DFT results

* the reaction Ir(CH2CHCH2)3* → Ir(CH2CHCH2)2* + CH2CHCH2* on Ir(111) precovered with 7.4 O per nm², 1.61 nm² cell: rev-vdW-DF2 transition-state Ir–C bond length for the bond being broken 2.51 Å, magnitude of the imaginary frequency at the transition state in the rigid-slab approximation 47 cm^-1, net adsorbate charge at the transition state from Bader analysis 0.67 e, ZPE(TS) − ZPE(reactant state) -0.04 eV